DFT results

- Si: the Si(001) surface with 1 B and 1 C added, structure 4f65d4: r2SCAN energy from the start -2.10 eV